DFT results

At the harmonic transition-state theory on RPBE//rev-vdW-DF2 level, bond scission in SiI2CH3* giving CH3* and SiI2* on C49-TiSi2(021) terminated by Si atoms (lattice constants a < c < b) (remark: further bonds break past the saddle) shows a log10 of the forward rate constant in s⁻¹ (200 °C) of -5.7, a log10 of the forward rate constant in s⁻¹ (300 °C) of -2.4 and a log10 of the forward rate constant in s⁻¹ (400 °C) of -0.2.

According to harmonic transition-state theory on r2SCAN+rVV10//rev-vdW-DF2, the reaction RuO(MeCp)* → RuO* + (MeCp)* on Ru(0001) (remark: the same calculation in rev-vdW-DF2 missed its lab check on barriers; DFT didn't follow the whole path) has a log10 of the forward rate constant in s⁻¹ (200 °C) of 0.2, a log10 of the forward rate constant in s⁻¹ (300 °C) of 2.3, a log10 of the forward rate constant in s⁻¹ (400 °C) of 3.8 and a log10 of the backward rate constant in s⁻¹ (300 °C, per site at unit coverages) of 1.2.

At the harmonic transition-state theory on rev-vdW-DF2 level, the reaction CoHCl* → CoCl* + H* on Al/Co-terminated CoAl(110) (remark: this method missed its lab check on barriers; the program warned about an electronic state) shows a log10 of the forward rate constant in s⁻¹ (200 °C) of 12.9, a log10 of the forward rate constant in s⁻¹ (300 °C) of 12.9, a log10 of the forward rate constant in s⁻¹ (400 °C) of 13.0 and a log10 of the backward rate constant in s⁻¹ (300 °C, per site at unit coverages) of 10.1.

According to harmonic transition-state theory on optB88-vdW//rev-vdW-DF2, the reaction Rh(C2H4)Cl2* → RhCl2* + C2H4* on Rh(111) (remark: the same calculation in rev-vdW-DF2 missed its lab check on barriers) has a log10 of the forward rate constant in s⁻¹ (200 °C) of 8.7, a log10 of the forward rate constant in s⁻¹ (300 °C) of 9.3, a log10 of the forward rate constant in s⁻¹ (400 °C) of 9.8 and a log10 of the backward rate constant in s⁻¹ (300 °C, per site at unit coverages) of 9.1.